Calculated properties

crystal & case & functional & remark & result \\
\hline
W_4 on clean monoclinic ZrO$_2$($\bar{1}$11) & lowest form found, unreacted with the surface & rev-vdW-DF2 & the same calculation in r2SCAN+rVV10 missed its lab check; rests on an intact structure that is metastable against reacting with the surface & E$_b$ = [n E$_{adatom}$/slab − E$_{cluster}$/slab − (n − 1) E$_{slab}$]/n 2.62 eV; detachment energy of one atom to an isolated adatom 3.94 eV; splitting energy into 2-atom + 2-atom adsorbed clusters 4.27 eV \\
a single Ga adatom on monolayer 1T-SnS2 & - & HSE06//r²SCAN+rVV10 & the same calculation in r2SCAN+rVV10 missed its lab check on barriers; the program warned about an electronic state; may depend on the cell and k-mesh & activation energy for adatom hopping along the easiest direction 0.122 eV \\